Simulation summary

| Formula | Space group | System | Theory | Remark | Surface energy σ [J m-2] |
|---|---|---|---|---|---|
| MgCd4Se3Te2 | R3m | (11-20) surface, 6.6 Å film | PBEsol | - | 0.3 |
| tantalum niobium tungsten carbide (Ta₂Nb₃WC₆) | C2/m, monoclinic | (100) slab, 14.1 Å film | PBE | doubtful: it includes the strain energy of another functional's geometry | 3.1 |
| mercury zinc sulfide (Hg₄ZnS₅) | R3m, rhombohedral | (112̄0) slab, 8.3 Å film | r2SCAN | - | 0.2 |
| beryllium osmium silicide (BeOs₂Si) | Fm3̄m, cubic | (110) slab, 4.1 Å film | MACE-MPA-0 (machine-learned potential) | - | 2.3 |
| lead tin selenide (Pb₂SnSe₃) | I4/mmm, tetragonal | (100) slab, 4.3 Å film | r2SCAN | - | 0.2 |
| ZnIn₂ intermetallic | I4/mcm, tetragonal | (101) slab, 8.7 Å film | PET-OMat-S (machine-learned potential) | - | 0.4 |
| TaMo₂ intermetallic | Cmcm, orthorhombic | (001) slab, 9.0 Å film | MACE-MPA-0 (machine-learned potential) | - | 2.9 |
| InGa2P2As | Imm2 | (100) surface, 8.1 Å film | PET-OMat-S (machine-learned potential) | - | 0.6 |
| zinc-blende magnesium selenide(110) | F4̄3m, cubic | 10.5 Å film | MACE-MPA-0 (machine-learned potential) | - | 0.5 |
| InGaAlN3 | P21 | (100) surface, 9.8 Å film | r2SCAN+D4 | doubtful: it includes the strain energy of another functional's geometry | 2.2 |
| TaN | P-62m | (10-10) surface, 10.5 Å film | PBE | doubtful: it includes the strain energy of another functional's geometry | 3.5 |
| MnGa intermetallic | P2₁3, cubic | (001) slab, 9.4 Å film | PBEsol | - | 1.6 |